{"compound": "ZnGePAs", "space_group": "P3m1", "method": "PBEsol+D3(BJ)", "formation energy per atom [eV/atom]": -0.07}
{"compound": "In3Al2NP4", "space_group": "R3m", "method": "r2SCAN meta-GGA", "remark": "doubtful: it includes the strain energy of another functional's geometry", "formation energy per atom [eV/atom]": -0.43}
{"compound": "Ca5Ni2Ag", "space_group": "I4/mcm", "method": "DFT (PBE)", "formation energy per atom [eV/atom]": -0.19}
{"compound": "ordered In0.2Al0.8Sb", "space_group": "Cm", "method": "SevenNet-l3i5 (machine-learned potential)", "formation energy per atom [eV/atom]": -0.16}
{"compound": "HfNb2V3N6", "space_group": "P3m1", "method": "SevenNet-0 (machine-learned potential)", "formation energy per atom [eV/atom]": -1.07}
{"compound": "Cs2CuPBr6", "space_group": "P4/mmm", "method": "r2SCAN meta-GGA", "formation energy per atom [eV/atom]": -1.12}
{"compound": "Hf3GeO8", "space_group": "P4/mmm", "method": "DFT (PBE)", "formation energy per atom [eV/atom]": -2.71}
{"compound": "NbW2HfSe8", "space_group": "Pmm2", "method": "rev-vdW-DF2", "formation energy per atom [eV/atom]": -0.73}
{"compound": "TaWMo2N4", "space_group": "Pmm2", "method": "DFT (PBEsol)", "remark": "doubtful: it includes the strain energy of another functional's geometry", "formation energy per atom [eV/atom]": -0.70}
{"compound": "Ta3NbS10", "space_group": "P4mm", "method": "MACE-MPA-0 (machine-learned potential)", "formation energy per atom [eV/atom]": -0.49}
{"compound": "Sn2S2SeTe", "space_group": "P3m1", "system": "P3m1-type order, 30% pairs of dissimilar atoms", "method": "PET-OMAD-S (machine-learned potential)", "remark": "doubtful: it includes the strain energy of another functional's geometry", "formation energy per atom [eV/atom]": -0.29}
{"compound": "ordered ZnTe0.5S0.5", "space_group": "Cm", "method": "PET-OMat-S (machine-learned potential)", "formation energy per atom [eV/atom]": -0.61}
{"compound": "SnGe", "space_group": "F-43m", "method": "rev-vdW-DF2", "formation energy per atom [eV/atom]": 0.04}
{"compound": "MoCr2Ge6", "space_group": "C222", "method": "DFT-LDA", "remark": "doubtful: it includes the strain energy of another functional's geometry", "formation energy per atom [eV/atom]": 0.01}
{"compound": "La2YSc3O9", "space_group": "P3m1", "method": "r2SCAN meta-GGA", "formation energy per atom [eV/atom]": -3.66}
{"compound": "Ta2Pt3SSe9", "space_group": "P3m1", "method": "rVV10", "remark": "doubtful: it includes the strain energy of another functional's geometry", "formation energy per atom [eV/atom]": -0.47}